First-principles data

r2SCAN meta-GGA run on Cd3 Cl2 O6 Se2 (space group C2/m) finished: formation energy = -1.16 eV/atom
r2SCAN+U run on Bi1 Mn2 O6 Sn1 (space group P1) finished: formation energy = -1.79 eV/atom
r2SCAN+rVV10 run on C10H5FO3 (space group P-1) finished: formation energy = -0.34 eV/atom
r2SCAN+U run on Ag4MnCl7 (space group P1) finished: formation energy = -0.85 eV/atom
r2SCAN meta-GGA run on Ir12 Ni1 Ru3 (space group P4/mmm) finished: formation energy = -0.02 eV/atom
r2SCAN meta-GGA run on Pd2 S3 Sn1 (space group P-3m1) finished: formation energy = -0.38 eV/atom
r2SCAN meta-GGA run on Mg2Pd3Zn3 (space group Pmmm) finished: formation energy = -0.51 eV/atom
r2SCAN+rVV10 run on Ba3 Na1 S6 Sb1 (space group R-3c) finished: formation energy = -1.67 eV/atom
r2SCAN meta-GGA run on Cu12AuGa3 (space group P4/mmm) finished: formation energy = -0.08 eV/atom
r2SCAN+rVV10 run on Au1 La3 N1 (space group P4/mbm) finished: formation energy = -0.99 eV/atom
r2SCAN meta-GGA run on Na5 O5 Pu1 (space group C2/m) finished: formation energy = -2.15 eV/atom
r2SCAN+rVV10 run on La2 Se5 (space group Cmcm) finished: formation energy = -1.68 eV/atom
r2SCAN meta-GGA run on Cu3 Pd1 Zn4 (space group P4/mmm) finished: formation energy = -0.22 eV/atom
r2SCAN meta-GGA run on Ag2 Mo3 O12 Se1 (space group P21/c) finished: formation energy = -1.56 eV/atom
r2SCAN meta-GGA run on Nb6MnGa (space group Pm-3) finished: formation energy = -0.15 eV/atom
r2SCAN meta-GGA run on Au8 In1 Mg2 (space group Immm) finished: formation energy = -0.30 eV/atom
r2SCAN+rVV10 run on Ag1 Cs5 O2 Te1 (space group P4/mmm) finished: formation energy = -1.16 eV/atom
r2SCAN+U run on Ca2 Cl8 Pu1 Tl1 (space group P2/m) finished: formation energy = -2.34 eV/atom
r2SCAN+rVV10 run on Pt(HF2)F4 (space group C2/m) finished: formation energy = -1.42 eV/atom
r2SCAN meta-GGA run on Ge1 Mn1 Rh1 Ru1 (space group F-43m) finished: formation energy = -0.46 eV/atom
r2SCAN meta-GGA run on Cs3 O8 S2 Tl1 (space group P-3m1) finished: formation energy = -1.86 eV/atom
r2SCAN+rVV10 run on Ba1 Bi1 Np1 O2 (space group P1) finished: formation energy = -2.52 eV/atom
r2SCAN+rVV10 run on Rb3Y3PuSe8 (space group R-3m) finished: formation energy = -1.93 eV/atom
r2SCAN meta-GGA run on NbCo3In2 (space group P4/mmm) finished: formation energy = 0.03 eV/atom
r2SCAN+U run on Mn1 O3 Ra1 (space group P63/mmc) finished: formation energy = -2.49 eV/atom
r2SCAN meta-GGA run on Ac1 F4 Tl1 (space group I41/amd) finished: formation energy = -3.62 eV/atom
r2SCAN+U run on Cu1 Na4 O8 Pd3 (space group C2/m) finished: formation energy = -1.17 eV/atom
r2SCAN meta-GGA run on Ca3 Ir2 Zn1 (space group R-3c) finished: formation energy = -0.37 eV/atom
r2SCAN meta-GGA run on Rb3TlO3 (space group P21/c) finished: formation energy = -1.21 eV/atom
r2SCAN meta-GGA run on PaNpPu2S4 (space group P2/m) finished: formation energy = -2.05 eV/atom
r2SCAN+U run on Cl7 Nb3 O2 Ti1 (space group C2/c) finished: formation energy = -1.99 eV/atom
r2SCAN+rVV10 run on Ba2 Bi3 Ga1 (space group Pmm2) finished: formation energy = -0.71 eV/atom